DFT results

DFT-PBEsol run on In2AsN [P-4m2], -1% biaxial strain in the (001) plane finished: average Fermi velocity = 3.072 10⁵ m/s, strain-induced change in total energy = 1.241 meV per atom, mean in-plane stress (negative in compression) = -0.894 GPa
SCAN run on SnBiInSe4, sheet (remark: doubtful) finished: EA = 5.01 eV
DFT-PBEsol run on Cu2InAlS4 [P-3m1] (remark: without LO-TO splitting) finished: highest optical phonon frequency at Γ = 457 cm^-1
mBJ run on wolframite-type MgWO4 [P2/c] (remark: doubtful) finished: hole conductivity effective mass (directional harmonic mean) = 3.032 m0
SevenNet-l3i5 (machine-learned potential) run on PbSrRu2O6 [Imm2] finished: lowest optical phonon frequency at Γ (imaginary shown as negative) = 71.91 cm^-1
DFT-PBEsol run on PbSnO2Se [I4mm], at 3 GPa finished: DOS near EF (about ±0.2 eV) = 0.367 states/eV per atom
DFT-HSE06 run on Sc2GaAlO6 [R3] finished: calculated VBM–CBM gap = 6.21 eV
DFT-PBE run on TiIrSi2 [Pmn21] finished: atomic volume = 14.3 Å³ per atom
PET-OMat-S (machine-learned potential) run on SnSiGe2 [Cm], +2% biaxial strain in the (001) plane finished: atomic volume = 26.3 Å³ per atom
DFT-PBE run on indium monotelluride, 2D sheet, fixed InSe cell (remark: without LO-TO splitting) finished: highest optical phonon frequency at Γ = 217 cm^-1
MACE-MPA-0 (machine-learned potential) run on Ag2Cu3NiSn2 [Pm] finished: atomic volume = 15.8 Å³ per atom
DFT-PBE run on HfSiO4 [P-4m2] (remark: doubtful) finished: unit-cell edge length c = 5.671 Å